Computed values

With r2SCAN+U shifted to the HSE06 gap, we obtain for LiLa2CrO6 [P-1, No. 2] a static refractive index n(0) of 2.00, an ε_inf of 3.99, a n at 589 nm of 2.08, a zero-frequency electronic birefringence Δn(0) of 0.106, a birefringence Δn at 589 nm of 0.194 and a lowest photon energy with direct absorption coefficient α_dir ≥ 1 μm⁻¹ of 2.32 eV. Calculations on CuMn2Ti3(PO4)6 [P1, No. 1] with r2SCAN+U shifted to the HSE06 gap yield a static refractive index n(0) of 1.75, an ε_inf of 3.05, a n at 589 nm of 1.78, a zero-frequency electronic birefringence Δn(0) of 0.027, a birefringence Δn at 589 nm of 0.028 and a constringence of 37. Calculations on Mg2Cu2Al [Immm, No. 71] with r²SCAN yield an imaginary dielectric function ε2 (interband only) at 0.5 eV of 80, an imaginary dielectric function ε2 (interband only) at 0.75 eV of 67, an imaginary dielectric function ε2 (interband only) at 1 eV of 35, an imaginary dielectric function ε2 (interband only) at 1.25 eV of 21, an imaginary dielectric function ε2 (interband only) at 1.5 eV of 16 and an imaginary dielectric function ε2 (interband only) at 2 eV of 13. With r²SCAN, we obtain for La2Zn4Ga3Si [P-4m2, No. 115] a formation energy per atom of -0.54 eV/atom. Calculations on Nd2Co2Al [Immm, No. 71] with r²SCAN yield a cell volume per atom of 20.5 Å3/atom. With r²SCAN, we obtain for YCu6O8Cl [Fm-3m] a B0 of 157 GPa. Calculations on ScTe2 [Cmcm, No. 63] with r2SCAN+rVV10 yield a mean Bader effective charge QB of Sc of 1.68 e and a mean Bader effective charge QB of Te of -0.84 e. With r²SCAN, we obtain for Zr3PdPt2Ga2Al [Amm2, No. 38] a Ga quadrupolar coupling magnitude of 10.3 MHz, a highest NQR transition frequency for Ga of 5.63 MHz, an electric field gradient Vzz at Al of -0.65 ×10²¹ V/m², an Al-site field-gradient asymmetry parameter of 0.85, an Al quadrupolar coupling magnitude of 2.30 MHz and a highest NQR transition frequency for Al of 0.624 MHz.